Simulation summary

We ran r²SCAN on Ni2IrB (Cmcm, no. 63) and found that its density of states at the Fermi level with spin-orbit coupling is 0.87 per eV per atom and its cohesion energy calculated with SO coupling is 5.61 eV/atom.

When Sc3AsTe2 (C2/c, no. 15) is calculated with r²SCAN, the density of states at the Fermi level with spin-orbit coupling is 0.59 per eV per atom.

We ran r²SCAN on YbAuAl (Pnma, no. 62) and found that its density of states at the Fermi level with spin-orbit coupling is 1.66 per eV per atom.

We ran r²SCAN on Pd6PtAg2 (C2/m) and found that its density of states at the Fermi level with spin-orbit coupling is 1.23 per eV per atom.